{"formula": "bare (010)-oriented β-Ga2O3 surface", "case": "surface Ga atom (bonded to 3 O, and to N of the adsorbate; level with the adsorbate-free surface's top heavy atom) beside reacted SiH3(NiPr2) (split into C6H16NSi (on Ga and O) and H (on Ga)), coverage 0.73 per nm²", "xc": "r²SCAN ΔSCF on r²SCAN+rVV10 geometries", "remark": "its lab check passed, but had no case like this; the surface is metastable, as it has a lower form; its calibration, in a metal, may not carry over; other products may be lower", "Ga 2p3/2 BE (vs. E_vac of the adsorbate-free surface, one-point calibration to experiment) [eV]": 1123.68}
{"formula": "InGaZnO4 (amorphous, 6.9 surface OH per nm²)", "case": "surface Ga atom (bonded to 3 O, and to N of the adsorbate; 1.5 Å below the adsorbate-free surface's top heavy atom) beside the adsorbed product of the step O-SnMe(NMe2)2* + H2O → O-SnMe(NMe2)(OH)* + HNMe2 (earlier: SnMe(NMe2)3 binds at O-H and loses NMe2 as HNMe2), coverage 0.86 per nm²", "xc": "r²SCAN ΔSCF on r²SCAN+rVV10 geometries", "remark": "its lab check passed, but had no case like this; one small patch, and a learned potential made the glass; the surface is metastable, as it has a lower form; its calibration, in a metal, may not carry over; the product may have lower forms", "Ga 2p3/2 BE (vs. E_vac of the adsorbate-free surface, one-point calibration to experiment) [eV]": 1122.29}